{"formula": "NbTaCu6Te8", "sg": "#115", "xc": "r²SCAN+rVV10", "net magnetic moment μ [μ_B/atom]": 0.0}
{"formula": "OsCr7N16", "sg": "#6", "xc": "r2SCAN", "net magnetic moment μ [μ_B/atom]": 0.0}